GaN(0001)–Al2O3 interface structure, O atom (bonded to 3 Al at 1.74 to 1.83 Å; 3.4 Å from the defect's centre; 1.4 Å into the amorphous Al2O3 from the interface at the N face (000-1) of GaN) at an N dangling bond (backed by three Ga) with O in place of the N (charge 0; 1.2 Å into the GaN from the interface at the N face (000-1) of GaN) in a stack | HSE06 hybrid DFT (remark: one small model of the interface; the glass has partly ordered) | ground-state IAO charge of O: -0.90 e